formula & symmetry & case & functional & remark & result \\
\hline
SnSc₂O & Pnma & - & r2SCAN+rVV10 & - & largest site-resolved magnetic moment 0.16 μ_B; saturation magnetic polarisation Js 0.08 T; modulus of the electron spin polarization P(EF) 7 % \\
Bi₂Mo₃O₁₂ (dibismuth trimolybdenum dodecaoxide) & P2₁/c & F at an interstitial site (Fᵢ) & r2SCAN, against HSE06's band edges & - & donor level below the CBM 2.56 eV; acceptor charge transition level referenced to the VBM 1.13 eV; deepest defect transition level, from the nearer of the VBM and CBM 1.13 eV \\
Fe₁₁Si₅ & Pm-3m & - & r2SCAN & the magnetic order is undecided & largest site-resolved magnetic moment 2.81 μ_B; saturation magnetic polarisation Js 1.09 T; modulus of the electron spin polarization P(EF) 39 %; magnetic energy difference ΔE = E_other − EFM (lowest-energy other order) 15 meV per magnetic atom \\
AlSc₃Si₂(010) surface & Cmcm & - & r2SCAN+rVV10 & - & E_surf 1.3 J m⁻² \\
Ni₆HfSi₄(11-23) surface & R-3m & - & r2SCAN & - & E_surf 2.0 J m⁻² \\
CuGa5Se8 & P-42m & - & r2SCAN+rVV10 & - & mean atomic volume 23 A^3/atom \\
Ba3VO5 & P4/ncc & - & r2SCAN+U & - & bulk modulus B 66 GPa \\
NiLa₁₆Si₁₁ & P-4 & - & r2SCAN & - & magnetic moment 0.0 μB/atom \\